Within PET-OMat-S (machine-learned potential), Y3Au2Pd3 (P-62m, hexagonal) is found to have a cell volume per atom of 21.4 Å³/atom.
Within DFT-PBEsol, Sc2In3Ga2N7 (I4mm) is found to have a cell volume per atom of 11.4 Å³/atom.